Computed values

ordered AlP0.5Sb0.5 [P3m1], -3% uniaxial strain along [11-20] by CHGNet 0.3.0 (machine-learned potential) => atomic volume 24.3 Å^3/atom